Computed values

r2SCAN meta-GGA predicts that ZrVH4 (P4/mmm) has a volumetric mass density of 5.12 g/cm3, a crystal binding energy relative to isolated atoms of 3.72 eV atom⁻¹ and an electronic density of states at the Fermi level N(EF) of 0.199 per eV per atom.
r²SCAN+rVV10 gives Tl2Hg3Ge2Se8 (No. 5) a B0 of 24 GPa.